Simulation summary

Calculations on orthorhombic Zr2AuB2 (Cmmm) (at the lattice parameters of Ti2AuB2) with DFT (PBEsol) yield an electron-phonon coupling constant λ of 0.351 and an electrons' mean free path at 300 K of 11.48 nm.
Calculations on MoP2 (Cmc21) with DFT (PBEsol) (remark: doubtful) yield an electron-phonon coupling constant λ of 0.181 and an electrons' mean free path at 300 K of 16.44 nm.
With DFT (PBEsol), we obtain for ZnPtSn (F-43m) (on the lattice of MgPtSn) an electron-phonon coupling constant λ of 0.508 and an electrons' mean free path at 300 K of 9.513 nm.
With r2SCAN meta-GGA, we obtain for ZrMoGe4 (Cmmm) an electron-phonon coupling constant λ of 0.458 and an electrons' mean free path at 300 K of 6.997 nm.
Calculations on monoclinic Ag2Al5 (C2/m) with r2SCAN meta-GGA yield an electron-phonon coupling constant λ of 0.481 and an electrons' mean free path at 300 K of 11.79 nm.
With DFT (PBEsol), we obtain for orthorhombic Nb3Ru (Immm) an electron-phonon coupling constant λ of 0.327 and an electrons' mean free path at 300 K of 10.66 nm.
With r2SCAN meta-GGA, we obtain for orthorhombic ZrAl (Pnma) an electron-phonon coupling constant λ of 0.409 and an electrons' mean free path at 300 K of 5.264 nm.
With r2SCAN meta-GGA, we obtain for Nb6WAl (Pm-3) an electron-phonon coupling constant λ of 0.577 and an electrons' mean free path at 300 K of 2.787 nm.